First-principles data

[PBEsol] VSiC2 (space group R3m), (11-20) surface, 7.7 Å film: mean distance to the closest neighbouring atom = 1.854 Å, film thickness (nucleus to nucleus) = 6.216 Å, minimum nearest-neighbour distance = 1.795 Å
[rev-vdW-DF2] CuSnS2 (space group P4mm, tetragonal), two-dimensional crystal, 5 layers: mean distance to the closest neighbouring atom = 2.435 Å, out-of-plane distance between the outermost atoms = 16.56 Å, average interlayer spacing = 3.728 Å
[PBEsol] PtNi2(001) (space group Immm, orthorhombic), 3.9 Å film: mean distance to the closest neighbouring atom = 2.415 Å, film thickness (nucleus to nucleus) = 2.367 Å, minimum nearest-neighbour distance = 2.367 Å
[PBE] hcp Ag(0001), 14.5 Å film: mean distance to the closest neighbouring atom = 2.924 Å, film thickness (nucleus to nucleus) = 11.91 Å, minimum nearest-neighbour distance = 2.923 Å
[PBEsol] ZrTiO4(001) (space group P2/c, monoclinic), 7.6 Å film: mean distance to the closest neighbouring atom = 1.923 Å, film thickness (nucleus to nucleus) = 6.067 Å, minimum nearest-neighbour distance = 1.794 Å
[PBEsol] HfVO4, thin film exposing the (010) face, about 13 Å thick ({110} on the underlying tetragonal axes), with Se for the outermost O: mean distance to the closest neighbouring atom = 1.993 Å, out-of-plane distance between the outermost atoms = 14.05 Å, first-neighbor distance from a substitutional site to the film's host atoms = 2.470 Å
[LDA] Al3P2As(100) (space group Imm2, orthorhombic), 3.9 Å film: mean distance to the closest neighbouring atom = 2.303 Å, film thickness (nucleus to nucleus) = 2.596 Å, minimum nearest-neighbour distance = 2.280 Å
[r2SCAN] NaCl-type ScC(001), 9.3 Å film: mean distance to the closest neighbouring atom = 2.310 Å, film thickness (nucleus to nucleus) = 6.973 Å, minimum nearest-neighbour distance = 2.293 Å
[PBEsol] Ta2CSe(010) (space group Imm2, orthorhombic), 9.7 Å film: mean distance to the closest neighbouring atom = 2.292 Å, film thickness (nucleus to nucleus) = 8.496 Å, minimum nearest-neighbour distance = 2.099 Å
[PBE+D3(BJ)] InSbTe3 (space group R3m, rhombohedral), two-dimensional crystal, 3 layers: mean distance to the closest neighbouring atom = 2.981 Å, out-of-plane distance between the outermost atoms = 26.75 Å, average interlayer spacing = 9.818 Å
[r2SCAN] MgCd2SeTe2(010) (space group Cm, monoclinic), 9.0 Å film: mean distance to the closest neighbouring atom = 2.647 Å, film thickness (nucleus to nucleus) = 7.406 Å, minimum nearest-neighbour distance = 2.502 Å
[r2SCAN] AlGa2N3 (space group Imm2), (100) surface, 4.7 Å film: mean distance to the closest neighbouring atom = 1.840 Å, film thickness (nucleus to nucleus) = 3.217 Å, minimum nearest-neighbour distance = 1.788 Å
[r2SCAN] HfSiO4(100) (space group P-42_1m, tetragonal), 6.7 Å film: mean distance to the closest neighbouring atom = 1.694 Å, film thickness (nucleus to nucleus) = 6.736 Å, minimum nearest-neighbour distance = 1.590 Å
[PBE+D3(BJ)] SbGaSe2Te (space group R3m, rhombohedral), two-dimensional crystal, 1 layer: mean distance to the closest neighbouring atom = 2.760 Å, out-of-plane distance between the outermost atoms = 6.615 Å, a = 3.924 Å
[PBE] GaAl2NAs2(100) (space group Imm2, orthorhombic), 7.6 Å film: mean distance to the closest neighbouring atom = 2.075 Å, film thickness (nucleus to nucleus) = 6.496 Å, minimum nearest-neighbour distance = 1.806 Å
[PBE] epsilon-Ti2N(001), 6.1 Å film: mean distance to the closest neighbouring atom = 1.982 Å, film thickness (nucleus to nucleus) = 4.525 Å, minimum nearest-neighbour distance = 1.894 Å